{"compound": "Au self-diffusion along a Σ5 (210)[001] symmetric tilt GB in face-centered cubic Au", "method": "RPBE", "remark": "the same calculation in r2SCAN missed its lab check; may depend on the cell's width", "Au self-interstitial E_m ∥ [001] [eV]": 0.25, "Au self-interstitial E_m ∥ [1-20] [eV]": 0.22}